At the revTPSS level, MgSn3O4 in P4mm, No. 99 (at 2 GPa) shows an average electron effective mass of 0.38 mₑ.
At the SCC-DFTB+LJ (tight binding) level, C8H6S2 in P2_1/c, No. 14 shows an average electron effective mass of 7.62 mₑ.
At the r2SCAN+rVV10 level, Cs4Pd2Te3Se in Cmc2_1, No. 36 (Cm atomic arrangement with 50% mixed pairs) shows an average electron effective mass of 0.70 mₑ.
At the BLYP level, RuP4 in C222_1, No. 20 (remark: doubtful) shows an average electron effective mass of 0.43 mₑ.
According to DFT (PBEsol), LiRa2ReO6 in Fm-3m, No. 225 has an average electron effective mass of 0.91 mₑ.
At the DFT (r2SCAN) level, Be3CdHg3S7 in R3m, No. 160 (uniaxial ε_[0001] = +1%, ε_⊥ = 0) shows an average electron effective mass of 0.15 mₑ.
According to DFT (r2SCAN), In4AlPAs4 in Imm2, No. 44 has an average electron effective mass of 0.05 mₑ.
According to DFT (r2SCAN), Mg2LaTaO6 in R-3 (remark: doubtful: two programs disagree under PBEsol) has an average electron effective mass of 1.57 mₑ.